[DFT-HSE06] Se-substituted two-Si-backed N dangling bond in the interface region of Si3N4 on polar Al0.25Ga0.75N surfaces, 3.3 Å into a-Si3N4 from interface 1, where Si3N4 meets the metal-polar (0001) face of Al0.25Ga0.75N (remark: one site in one model): net spin moment of the cell at charge +2 = 0.00 μ_B, shortest bond length of the Se atom, to Si, charge state +2 = 2.222 Å, IAO partial charge on Se (charge state +2) = -0.32 e
[HSE06+D3(BJ)] an O vacancy with 2 N in place of 2 O beside it near the interface of amorphous HfO2 on monolayer WS2, 1.1 Å into the amorphous HfO2 from interface 1 (remark: one site in one model; involves a charge at which two N have bonded as N2 or its anion; the defect moves or rebonds away from this site): net spin moment of the cell at charge +6 = 0.00 μ_B
[DFT-HSE06] vacant Si site near the boundary between HfSiO4 and a Si(001) substrate, 0.4 Å into the Si from interface 1, the upper (001) face of Si against HfSiO4, at a site bonded to 2 O + 2 Si (remark: one site in one model): net spin moment of the cell at charge 0 = 0.00 μ_B, shortest O-Si distance across the vacancy in charge state 0 = 1.67 Å
[DFT-HSE06] interstitial O near the interface of SiO2 on Si(110), 0.3 Å into the amorphous SiO2 from interface 1, bonded to 2 Si at charge 0 (remark: one site in one model; the defect moves or rebonds away from this site): net spin moment of the cell at charge 0 = 0.00 μ_B, shortest bond length of the O atom, to Si, charge state 0 = 1.599 Å, IAO partial charge on O (charge state 0) = -0.92 e